Calculated properties

Compound & Case & Functional & Remark & C_Q(¹⁷O) [MHz] & EFG asymmetry parameter η \\
\hline
InGaZnO4 in the amorphous state & O atom (bonded to 1 In, 1 Ga and 2 Zn; 2.72 Å from the defect) at interstitial H (charge -1; as a hydroxyl; nearest metals Zn at 2.3 Å, Zn at 2.5 Å, Zn at 2.6 Å, In at 2.7 Å and Ga at 3.3 Å) & r2SCAN & such values missed their lab check; a learned potential made the glass; it may ionize in a larger cell; metals trap two of the electrons, and in HSE06 such forms are almost never as stable as charge +1 & 2.02 & 0.55 \\